{"compound": "rhombohedral Cs5H4F", "space_group": "R-3m", "method": "r²SCAN", "remark": "doubtful", "effective mass of electrons [m_e]": 0.60}
{"compound": "trigonal Mg5BaP4", "space_group": "P-3m1", "system": "ε_[1-100] = +2.25%, uniaxial", "method": "GGA-PBEsol", "static relative permittivity": 20.5}
{"compound": "orthorhombic MgMoO4 (magnesium molybdate)", "space_group": "Cmcm", "method": "PET-OMAD-S (machine-learned potential)", "K0 [GPa]": 58}
{"compound": "tetragonal NdOF (neodymium oxyfluoride)", "space_group": "P4/nmm", "method": "MACE-MPA-0 (machine-learned potential)", "lowest optical phonon frequency at Γ (imaginary shown as negative) [1/cm]": 81.53}
{"compound": "tetragonal zirconia", "system": "shear strain of +1.5% between the [100] and [001] directions", "observed": "unstrained ZrO2 (P42/nmc): thermal conductivity 2.3 W/(m K) (TZP ceramic); unstrained ZrO2 (tetragonal, P42/nmc): thermal conductivity 2.5 W/(m K) (ceramic, 293 K, Y2O3-stabilised (Y-TZP))", "method": "GGA-PBEsol", "lowest optical phonon frequency at Γ (imaginary shown as negative) [1/cm]": 118.7, "average lattice thermal conductivity at 300 K [W/m-K]": 5.536, "κL perpendicular to c at 300 K [W/m-K]": 6.165, "c-axis κ_lat at 300 K [W/m-K]": 4.276, "directionally averaged lattice thermal conductivity at 300 K without isotope scattering [W/m-K]": 5.556}
{"compound": "orthorhombic Pt2Mo", "space_group": "Immm", "system": "under biaxial strain of +0.8% in the (100) plane", "method": "GGA-PBEsol", "electronic DOS in a window of about ±0.2 eV centered on the Fermi energy [states/eV per atom]": 0.620, "average vF [10⁵ m/s]": 5.271, "elastic strain energy [meV per atom]": 3.472, "mean in-plane stress (negative in compression) [GPa]": 4.612}
{"compound": "tetragonal Li2AuPSe4", "space_group": "I-42m", "method": "r²SCAN", "volume per atom [Å^3/atom]": 23.0}
{"compound": "tetragonal PtCu", "space_group": "P4/mmm", "method": "mBEEF", "volume per atom [Å^3/atom]": 13.1}
{"compound": "Pt3S2Se4", "space_group": "P3m1", "method": "rVV10", "C44 [GPa]": 27.26, "isotropic Poisson ratio (VRH)": 0.248}
{"compound": "Ca4Au4BiSb3", "space_group": "P-43m", "system": "on the lattice of Sr4Au4BiSb3", "method": "r2SCAN+SOC", "calculated electronic band gap [eV]": 0.00}
{"compound": "Ga3AlP2As2", "space_group": "Cmm2", "method": "LDA", "formation energy per atom [eV per atom]": -0.39}
{"compound": "rhombohedral Al2AuNi", "space_group": "R3m", "method": "PET-OMat-S (machine-learned potential)", "volume per atom [Å^3/atom]": 15.1}
{"compound": "hexagonal Ga3Pt2Y", "space_group": "P6/mmm", "method": "GGA-PBEsol", "volume per atom [Å^3/atom]": 17.2}
{"compound": "orthorhombic BaSnF4 (barium tetrafluorostannate)", "space_group": "Amm2", "observed": "BaSnF4 (tetragonal, P4/nmm): density 5.15 g/cm³ (X-ray density)", "method": "r²SCAN", "theoretical density [g/cm³]": 4.812, "mean nearest-neighbour distance [Å]": 2.293, "unit cell dimension a [Å]": 5.754, "length of lattice vector b [Å]": 6.340, "c-axis lattice parameter [Å]": 6.282, "mean distance between the tin site and the 4 closest atoms [Å]": 2.214}
{"compound": "cubic ZrAu3NaSe4", "space_group": "P-43m", "method": "mBJ", "hole eff. mass (directional harmonic avg.) [m_e]": 0.565}
{"compound": "cubic MgSe (magnesium selenide)", "space_group": "F-43m", "system": "at the lattice parameters of MgPo", "method": "SOGGA11", "remark": "without LO-TO splitting", "ω_max(Γ) [1/cm]": 140}
{"compound": "cubic W2TiTa", "space_group": "Fm-3m", "method": "LAK", "volume per atom [Å^3/atom]": 17.1}
{"compound": "hexagonal NbTa2N3", "space_group": "P-62c", "method": "GGA-PBEsol", "electronic DOS in a window of about ±0.4 eV centered on the Fermi energy [states/eV per atom]": 0.137}
{"compound": "monoclinic ordered Sc0.5Ga0.5N", "space_group": "P2/m", "system": "under biaxial strain of -2.4% in the (100) plane", "method": "GGA-PBEsol", "volume per atom [Å^3/atom]": 10.0}
{"compound": "tetragonal CaRb2Cl4", "space_group": "I4/mmm", "method": "rSCAN", "remark": "doubtful: it includes the strain energy of another functional's geometry", "formation energy per atom [eV per atom]": -2.44}
{"compound": "rhombohedral ordered Cd0.4Zn0.6S0.6Te0.4", "space_group": "R3m", "method": "PET-MAD-S 1.6 (machine-learned potential)", "remark": "without LO-TO splitting", "ω_max(Γ) [1/cm]": 325}
{"compound": "trigonal LaCaNaBr6", "space_group": "P3", "system": "(11-20) biaxial strain, ε∥ = -2.25%, ε⊥ = 0", "method": "r²SCAN", "mean nearest-neighbour distance [Å]": 3.001, "distance from calcium to the closest atom in its first coordination shell [Å]": 3.053, "maximum first-shell Ca–neighbour separation r_max [Å]": 3.201}
{"compound": "rhombohedral Zn2CdBe2S5", "space_group": "R3m", "system": "at p = 12 GPa", "method": "HSE", "calculated electronic band gap [eV]": 3.02}
{"compound": "rhombohedral ordered Hg0.8Zn0.2Se0.4Te0.6", "space_group": "R3m", "system": "under biaxial strain of -2% in the (11-20) plane", "method": "GAM", "lowest optical phonon frequency at Γ (imaginary shown as negative) [1/cm]": 15.40}